V2WO8 (vanadium tungsten oxide) in Cm, no. 8 by HSE06 -> birefringence Δn (λ = 248 nm, HSE06 bands) 0.757, n(248 nm, HSE06) 2.69
La2HfO5 (lanthanum hafnium oxide) in Pnma, no. 62 by r2SCAN -> phononic thermal conductivity κph parallel to the crystallographic a axis at 300 K from the BTE at the r2SCAN level 1.41 W/(m K), lattice thermal conductivity along the b axis at 300 K (BTE, r2SCAN) 2.22 W/(m K), phonon thermal conductivity along the c axis at 300 K from r2SCAN Boltzmann transport calculations 1.75 W/(m K), phonon mean free path at which the normalized cumulative κL reaches 0.5 (BTE with r2SCAN, T = 300 K) 11.4 nm, average lattice thermal conductivity κL at 300 K without isotope scattering (Boltzmann transport equation, r2SCAN) 1.80 W/(m K), relative weight of four-phonon processes in the scattering of heat-conducting phonons at 300 K (r2SCAN Boltzmann transport) 17.7 %
FeCo4Ga intermetallic in C2/m, no. 12 by r2SCAN -> average volume per atom 11.5 A^3/atom
Sc3Hf2N4 (scandium hafnium nitride) in C2/m, no. 12 by the Boltzmann equation for a metal (on r2SCAN's electron-phonon coupling, with PBEsol's spin-orbit correction) -> electronic mean free path ℓ at T = 300 K from r²SCAN, with any spin–orbit coupling correction included 5.1 nm, ρph(300 K) 54.61 uOhm cm, electrical resistivity of a square nanowire 8 nm wide at 300 K (r2SCAN, with any SOC correction) 68.4 uOhm cm, Drude relaxation time at 300 K (r2SCAN, with any spin-orbit correction) 10.7 fs, ratio of worst-direction to best-direction resistivity in r2SCAN, after any SOC correction 1.49, lowest principal value of ρe-ph at 300 K from r2SCAN with any correction for spin-orbit interaction 46.08 uOhm cm
PdCrO2 in R-3m by r2SCAN -> compression modulus 190 GPa
KTb2CuTe4 (potassium terbium copper telluride) in Cmcm, no. 63, (130) face by r2SCAN -> surface energy σ 0.35 J/m^2
MgBeSn2P4 (magnesium beryllium tin phosphide) in I-4, no. 82 by r2SCAN+rVV10 -> average volume per atom 22.1 A^3/atom
half-Heusler ThPtSn by r2SCAN+rVV10 -> ΔHf -1.16 eV per atom